Crystal	Symmetry	Case	Functional	Remark	Result
NiAg2Cu2Ir2	P1	Cm order with 46% unlike pairs	WC	doubtful: it includes the strain energy of another functional's geometry	E − E(Cm order, 82% unlike pairs) -97.97 meV per atom
Al3Te2	R-3m	-	MACE-MPA-0 (machine-learned potential)	-	second-order elastic constant C44 24.33 GPa; Hill-averaged Poisson ratio 0.275; longitudinal sound speed in the polycrystalline material 3.923 km/s; polycrystalline transverse sound velocity 2.187 km/s; elastic Debye temperature θD 250.5 K
RbCd2Zn2As3	P-4m2	-	DFT-HSE06	doubtful: it includes the strain energy of another functional's geometry	E_f -0.32 eV/atom
Ge4SeTe3	Cm	-	SG4	-	incompressibility 49 GPa
Ir3GaC	Pm-3m	-	DFT-r2SCAN	-	D_calc 16.32 g cm⁻³; mean nearest-neighbour distance 2.199 Å; lattice parameter a 4.061 Å; mean distance d_avg of the 2 nearest atoms from the Ir site 2.031 Å
As4Te5	P2_1/m	-	HSE06+D3	-	calculated Eg 1.37 eV
La6FeBi2	P-62m	-	vdW-DF2	-	mean atomic volume 35.2 Å^3/atom
Sn2CdBr6	P-31m	-	DFT (LDA)	-	mean atomic volume 29.2 Å^3/atom